{"compound": "Co3MoSi5", "space_group": "P3m1", "system": "(11-20)-oriented surface, 3.8 Å thick film", "method": "r²SCAN", "surface energy [J/m²]": 2.16}
{"compound": "LiNa3Cs2As2", "space_group": "Pm", "system": "substitutional Pb on the Na site (Pb_Na) (next to 3 As, 1 Li and 2 Na), substitution level 1/12", "method": "TASK", "largest spin moment on one atom [μB]": 0.183}
{"compound": "Hf2Si", "system": "(100) film, about 10 Å thick, with Zr for the outermost Hf", "method": "r²SCAN", "work function [eV]": 2.72}
{"compound": "In2GaAl2As5", "space_group": "Imm2", "method": "r²SCAN", "formation energy [eV per atom]": -0.48}
{"compound": "InRh2U2", "space_group": "P4/mbm", "system": "substitutional Pt on the Rh site (Pt_Rh), dopant: Pt, 12.5%", "method": "PBEsol", "lattice constant a [Å]": 7.573, "lattice constant c [Å]": 3.479, "mean distance from the doped site to its 9 nearest neighbours [Å]": 2.894, "change in volume per atom [%]": 0.869}
{"compound": "Hf2CuSi4", "space_group": "Cmcm", "method": "HSE06", "calculated band gap [eV]": 0.00}
{"compound": "AgZn4", "space_group": "Immm", "method": "MGGAC", "density of states within about 0.2 eV of the Fermi level [states/eV per atom]": 0.239}
{"compound": "Al3InN4", "space_group": "Pm", "system": "neutral N monovacancy (V_N) (site 4 of 8), supercell size: 32 atoms, reference: pure elements", "method": "r²SCAN", "formation energy [eV]": 3.73}
{"compound": "Rb4ThSe4", "space_group": "P-1", "method": "SevenNet-0 (machine-learned potential)", "volume [Å³ per atom]": 41.2}
{"compound": "NiMo4Ta5", "space_group": "P4/mmm", "system": "(110)-oriented surface, 4.5 Å thick film", "method": "r²SCAN", "mean distance to the nearest neighbour [Å]": 2.573, "distance between the film's outermost nuclei [Å]": 2.149, "shortest distance between two atoms [Å]": 2.477}
{"compound": "Be8PO7", "space_group": "Cc", "system": "middle pair", "method": "PBEsol+SOC", "net spin moment of the cell [μB]": 1.999, "largest spin moment on one atom [μB]": 0.326, "largest orbital moment on one atom, in size [μB]": 0.001}
{"compound": "Al2SiSe", "space_group": "I-42d", "method": "HSE06", "calculated band gap [eV]": 1.80}
{"compound": "Al4PAs3", "space_group": "P-4m2", "system": "substitutional Cd on the Al site (Cd_Al) (next to 4 As), substitution level 1/16", "method": "SevenNet-l3i5 (machine-learned potential)", "substitution energy [eV]": 0.91}
{"compound": "WPtNi", "space_group": "I4mm", "system": "(110) surface, 5.8 Å film", "method": "vdW-DF-C09", "density of states within about 0.2 eV of the Fermi level [states/eV per atom]": 0.992}
{"compound": "La8P4Se2S", "space_group": "C2/m", "method": "PBEsol", "density of states within about 0.4 eV of the Fermi level [states/eV per atom]": 0.588, "shear modulus (Hill average) [GPa]": 38.49, "Young's modulus (Hill average) [GPa]": 97.70, "energy of mixing from La8P4S3 and La8P4Se3 in the C2/m structure [meV/atom]": 6.302, "Poisson's ratio (Hill average)": 0.269, "longitudinal speed of sound in a polycrystal [km/s]": 4.651}
{"compound": "SnTiBa2O6", "space_group": "P4/mmm", "method": "SevenNet-l3i5+D3(BJ) (machine-learned potential)", "formation energy [eV per atom]": -2.75}